Simulation summary

cinnabar (HgS) | HSE06+D3 | magnetic moment: 0.0 μB per atom
MnFeGe (P-3m1, no. 164) | r2SCAN | magnetic moment: 0.6 μB per atom
Ti5InSb2 (I4/mcm) | r2SCAN | magnetic moment: 0.0 μB per atom
NiMnSb2O6 (C2/c, no. 15) | r2SCAN+U | magnetic moment: 0.5 μB per atom
Li2Mg3Si2 (R3m, no. 160) | HSE06 | magnetic moment: 0.0 μB per atom
PbGe3 (P-4m2, no. 115) | r2SCAN+rVV10 | magnetic moment: 0.0 μB per atom
SrV2O6 (Pnma, no. 62) | r2SCAN | magnetic moment: 0.0 μB per atom
PtInGe (F-43m, no. 216) | r2SCAN+rVV10 | magnetic moment: 0.0 μB per atom
HgCd4S5 (R3m) | r2SCAN+rVV10 | magnetic moment: 0.0 μB per atom
Zr4CoGa3 (Pmm2, no. 25) | r2SCAN | magnetic moment: 0.0 μB per atom
ullmannite-type PdSbS | r2SCAN | magnetic moment: 0.0 μB per atom
NbBr4 (C2/m, no. 12) | r2SCAN+rVV10 | magnetic moment: 0.0 μB per atom
irarsite (IrAsS) (P213) | r2SCAN+rVV10 | magnetic moment: 0.0 μB per atom
Fe6AlB2 (Immm, no. 71) | r2SCAN | magnetic moment: 1.6 μB per atom
WFe (Pm-3m) | r2SCAN | magnetic moment: 1.0 μB per atom
PrTl2 (Cmmm) | r2SCAN (remark: 4f moments left out) | magnetic moment: 0.0 μB per atom
TlLa4Te3 (Pm-3m, no. 221) | r2SCAN+rVV10 | magnetic moment: 0.0 μB per atom
NaSbI4 (P2/c) | r2SCAN+rVV10 | magnetic moment: 0.0 μB per atom
BiSnSbO6 (P312, no. 149) | r2SCAN | magnetic moment: 0.0 μB per atom
Pb3GeO5 (P21) | PBEsol | magnetic moment: 0.0 μB per atom
Ba2AmHfO6 (P4/mmm, no. 123) | r2SCAN | magnetic moment: 0.0 μB per atom
TlZnGaO4 (R3m) | r2SCAN | magnetic moment: 0.0 μB per atom
K2SrAu4 (R-3m) | r2SCAN+rVV10 | magnetic moment: 0.0 μB per atom
NaSr3SbO6 (R-3c, no. 167) | r2SCAN+rVV10 | magnetic moment: 0.0 μB per atom